First-principles data

Ag3Ga3S3Te2Se (P31m) by HSE06+D3(BJ) → computed electronic band gap 0.00 eV
Pb5S2SeTe2 (C2/m) by B3LYP+SOC → computed electronic band gap 0.62 eV
Ir4Ru (I4/m) by HSE06 → computed electronic band gap 0.00 eV
NbRh (P2/m), at p = 12 GPa by PBEsol → computed electronic band gap 0.00 eV; vs experiment: NbRh (phase not stated) at ambient pressure: band gap = 0 eV (a metal, no gap)